Simulation summary

With DFT-LDA, we obtain for neutral antisite Zr on the Cr sublattice in C15 ZrCr₂ (24-atom supercell) a density of states N(E) averaged over approximately EF ± 0.4 eV of 0.932 states/eV per atom.
With rVV10, we obtain for a two-dimensional crystal of AuTlBr₄ (space group C2/m, monoclinic) (1 ML) an electron affinity χ of 5.79 eV.
With DFT-LDA, we obtain for NbMnNiAl (space group F4̄3m, cubic) a density of states N(E) averaged over approximately EF ± 0.4 eV of 0.818 states/eV per atom.
With HSE06 hybrid DFT, we obtain for the (010) In₂GaP₂Sb surface (space group Cm, monoclinic) (8.4 Å thick) an electron affinity χ of 3.64 eV.
With GW (G₀W₀@PBEsol), we obtain for a neutral Ge vacancy in GeSe₂ (germanium diselenide) (space group I4̄2d, tetragonal) (30-atom supercell) a calculated largest gap near EF of 2.550 eV and a calculated energy gap between occupied and unoccupied states of 2.550 eV. Measurements on undoped GeSe2 (amorphous) find an optical gap of 2.25 eV.
Calculations on a neutral Ir vacancy (8-fold site) in Ir₂Ni₃Cu₃Al₈ (space group P4mm, tetragonal) (32-atom supercell) with DFT-LDA yield a density of states N(E) averaged over approximately EF ± 0.4 eV of 0.311 states/eV per atom.
With HSE06 hybrid DFT, we obtain for a neutral O vacancy (site 2 of 6) in Sc₃ZrO₆ (space group P2₁/m, monoclinic) (40-atom supercell) (remark: doubtful: the k-points may have missed a band edge, or a crossing of bands) a density of states N(E) averaged over approximately EF ± 0.4 eV of 0.053 states/eV per atom.
Calculations on the (10-11) surface of Pt6Ga8Si (space group R-3) (11.7 Å film) with DFT (PBEsol) yield a surface energy σ of 1.38 J/m2.
Calculations on In₃NAsSb (space group Cm, monoclinic) with DFT (PBEsol) yield an incompressibility of 58 GPa.
With EAM (force field), we obtain for FeNi₂ (space group P6̄2m, hexagonal) a second-order elastic constant C11 of 351.2 GPa, a second-order elastic constant C12 of 233.9 GPa, a second-order elastic constant C13 of 87.07 GPa, a second-order elastic constant C33 of 299.3 GPa and a second-order elastic constant C44 of -18.30 GPa.
Calculations on neutral O in an interstitial position in ordered InAs₀.₇₅Sb₀.₂₅ (space group P1, triclinic) (pure-element reservoirs, 32-atom supercell) with DFT-LDA (remark: doubtful: it includes the strain energy of another functional's geometry) yield a ΔEf of -1.26 eV.
Calculations on Tl2Se3 (space group C2/c) with r2SCAN meta-GGA yield a calculated energy gap of 0.83 eV.
Calculations on a two-dimensional crystal of HRhS₂ (space group Pmn2₁, orthorhombic) (1 ML) with evGW0@r2SCAN yield a calculated energy gap of 1.79 eV.
With r2SCAN+rVV10+SOC, we obtain for Ti replacing W in Co₂WSi₂ (space group I4/mmm, tetragonal) (site fraction 1/5) (remark: doubtful: it includes the strain energy of another functional's geometry) an energy of substitution of -2.78 eV.
Calculations on Li replacing Hf in HfS₃ (hafnium trisulfide) (space group P2₁/m, monoclinic) (site fraction 1/8) with rVV10 yield a net spin magnetic moment per cell of 1.004 Bohr magnetons and a max. atomic spin moment ms of 0.142 Bohr magnetons.
Calculations on Te₄AsP₃S₂ (space group Cm, monoclinic) with r2SCAN+D3(BJ) yield a me* of 0.20 mₑ.
With r2SCAN+SOC, we obtain for Sr₂AgZn (space group P4/mmm, tetragonal) a density of states N(E) averaged over approximately EF ± 0.2 eV of 0.792 states/eV per atom and an avg. Fermi velocity vF of 4.950 10⁵ m/s.
With DFT-LDA, we obtain for Lu replacing Te (3-fold site) in β-arsenic telluride (space group R3̄m, rhombohedral) (site fraction 1/21) (remark: doubtful: it includes the strain energy of another functional's geometry) an energy of substitution of -0.75 eV.
Calculations on Pb substituting for Bi (site 2 of 3) in Sc3Bi2Se (space group C2/m) (1 in 12) with DFT-LDA (remark: doubtful: it includes the strain energy of another functional's geometry) yield an energy of substitution of 0.47 eV.
Calculations on NbPdSi (space group Pnma, orthorhombic) with HISS yield a density of states N(E) averaged over approximately EF ± 0.4 eV of 0.403 states/eV per atom.
Calculations on the (001) surface of Ti4C2O (space group C2/m) (4.6 Å film) with DFT (PBEsol) yield a density of states N(E) averaged over approximately EF ± 0.2 eV of 0.697 states/eV per atom.
With DFT (PBEsol), we obtain for the (100) Mg₂CdSe₂Te surface (space group Cmc2₁, orthorhombic) (13.0 Å thick) an ionisation energy of 5.93 eV.
Calculations on MgBiO3 (space group R-3) with DFT-LDA (remark: doubtful: it includes the strain energy of another functional's geometry) yield an E_f of -1.98 eV/atom.
With HSE06 hybrid DFT, we obtain for Sc replacing Hf in HfCoGe₂ (space group P4/nmm, tetragonal) (site fraction 1/8) an energy of substitution of -0.24 eV.
With r2SCAN meta-GGA, we obtain for the (101) surface of Pt4AgCu5 (space group P4/mmm) (8.1 Å film) an average nearest-neighbor distance of 2.551 angstrom, a separation of the film's two opposite outermost atomic planes of 7.426 angstrom and a shortest interatomic distance of 2.448 angstrom.
Calculations on the (100) surface of PbB2Se4 (space group I422) (7.4 Å film) with DFT-LDA yield an ionisation energy of 5.72 eV.
With SCAN+rVV10, we obtain for Br substituting for Se in Y6P3TeSe2 (space group P-1) (1 in 6) a density of states N(E) averaged over approximately EF ± 0.4 eV of 0.333 states/eV per atom.
With HSE06 hybrid DFT, we obtain for the (110) Fe₅Co₃Pd₂ surface (space group P4/mmm, tetragonal) (7.7 Å thick) (remark: doubtful) a spin polarization around the Fermi energy of 19.11 %.
Calculations on Cu2ZnSiSSe3 (space group Cm) with DFT (PBEsol) yield an incompressibility of 78 GPa.
With HSE12s, we obtain for a neutral Ga vacancy in VRh₂Ga (space group P4/mmm, tetragonal) (32-atom supercell) a density of states N(E) averaged over approximately EF ± 0.4 eV of 0.604 states/eV per atom.
Calculations on a two-dimensional crystal of Sb₂AsSe₂ (space group C2/m, monoclinic) (2 layers thick) with rVV10 yield an ionisation energy of 4.39 eV.
Calculations on Sc₃Ru₂Au (space group P4/mmm, tetragonal) with MACE-MPA-0 (machine-learned potential) yield a lowest optical phonon frequency at Γ (imaginary shown as negative) of 70.53 cm^-1.